{"formula": "Hf4NiCu", "sg": "P4/mmm, no. 123", "xc": "r2SCAN meta-GGA", "lowest zone-centre optic mode frequency (negative when imaginary) [1/cm]": 51.05}